At the r2SCAN+rVV10 with HSE06 band edges level, a 6H SiC(0001)B/cubic ZrO2(111) junction shows a valence offset (film less substrate) of 2.11 eV and a conduction offset (film less substrate) of 0.0291 eV.

At the r2SCAN+rVV10 with HSE06 band edges level, Fm-3m RbCl(100) on I-42d AgGaTe2(101) shows a valence offset (film less substrate) of -2.56 eV and a conduction offset (film less substrate) of 2.68 eV.

According to r2SCAN+rVV10 with HSE06 band edges, Fm-3m SrF2(110) on P-43m Cu3TaSe4(110) has a valence offset (film less substrate) of -4.31 eV and a conduction offset (film less substrate) of 2.37 eV.

According to r2SCAN+rVV10 with HSE06 band edges, Pm-3m KMgF3(110) on P63/m Si3N4(10-10) has a valence offset (film less substrate) of -4.00 eV and a conduction offset (film less substrate) of 0.00236 eV.